Calculated properties

We ran PET-OMat-S (machine-learned potential) on LuSc2In2N5 (Imm2) and found that its formation enthalpy is -1.05 eV per atom. We ran PET-MAD-S 1.6 (machine-learned potential) on MgCd2SeTe2 (Cm) and found that its G_Hill is 13.37 GPa, its polycrystalline Young's modulus (Hill) is 36.10 GPa, its Poisson's ratio (Voigt–Reuss–Hill average) is 0.350, its longitudinal sound speed in the polycrystalline material is 3.408 km s⁻¹, its transverse elastic wave velocity in the polycrystal is 1.637 km s⁻¹ and its θ_D from elastic constants is 172.0 K. When AsCuNa2S4 (I-42m, no. 121) is calculated with GW (G0W0@HSE06), the theoretical band gap E_g is 2.49 eV. We ran r2SCAN on Al5P4Sb (I-4) (-1.5% biaxial strain in the (001) plane) and found that its theoretical smallest direct gap is 1.853 eV. When IrRh3 (Pm-3m, no. 221) is calculated with GW (G0W0@PBEsol), the average DOS within approximately ±0.2 eV of the Fermi level is 1.215 states/eV per atom and the average Fermi velocity is 5.005 10⁵ m/s. We ran r2SCAN on H2HfSe (R3m, no. 160) and found that its average volume per atom is 12.0 Å3/atom. When Al4P3N (Pm-3m) is calculated with RPA@r²SCAN (remark: doubtful: the cell and its end members may not have kept one structure), the excess enthalpy over a mechanical mixture of Fm-3m AlN and Fm-3m AlP is 397.8 meV per atom. When Sr2CaO3 (P-3m1) (-0.5% biaxial strain in the (0001) plane) is calculated with rigid-ion Morse (force field), the strain energy E_s is 0.315 meV per atom and the average in-plane stress (σ_xx + σ_yy)/2 (tensile > 0) is -0.659 GPa. We ran MACE-MPA-0 (machine-learned potential) on AlN3Sc2 (P-3m1, no. 164) (under biaxial strain of -1% in the (0001) plane) and found that its average volume per atom is 10.3 Å3/atom. We ran PET-OMat-S (machine-learned potential) on Al3AsInP3 (Amm2, no. 38) (at p = 2 GPa) and found that its direction-averaged lattice contribution to the thermal conductivity at room temperature is 22.69 W/m-K and its average lattice thermal conductivity of the isotopically pure crystal at room temperature is 22.72 W/m-K. When ordered MgS0.6Te0.4 (I-4m2, no. 119) is calculated with MVS, the electron effective mass is 0.36 m_0. When C2GeMo4Zn (P-6m2, no. 187) is calculated with PBEsol, the wavenumber of the lowest-lying optical phonon at the Brillouin zone centre (negative if imaginary) is 80.03 cm⁻¹, the basal-plane ρ_e-ph at room temperature is 22.01 μΩ-cm, the phonon contribution to the c-axis resistivity at room temperature is 180.7 μΩ-cm, the EPC constant λ is 0.603 and the electronic MFP λ_e (T = 300 K) is 3.882 nm. We ran HSE06 on Au2CaGa2Sr (P-3m1, no. 164) (-1.5% [1-100] uniaxial strain) and found that its average volume per atom is 23.4 Å3/atom. When In3Ir2Sc3 (P-62m, no. 189) is calculated with r2SCAN, the average DOS within approximately ±0.2 eV of the Fermi level is 0.579 states/eV per atom. When AlZr2 (I4/mcm, no. 140) (lattice fixed to that of Zr2Si) is calculated with PBEsol, the c-axis resistivity scaling figure of merit (ρ_0λ) is 8.716 10⁻¹⁶ Ω m². When aluminum monosulfide (AlS) (Fmm2, no. 42) is calculated with rVV10, the formation enthalpy is -1.03 eV per atom.